Simulation summary

compound	case	theory	remark	energy of the transition state relative to the gas-phase reactant [eV]
dissociation of adsorbed HCHO into adsorbed CH2 and O on CH2CHCHCH2-precovered Ru(0001) (2.0 CH2CHCHCH2 per nm²)	1.02 nm² cell	RPBE//rev-vdW-DF2	any barrier to entering the layer is left out	0.36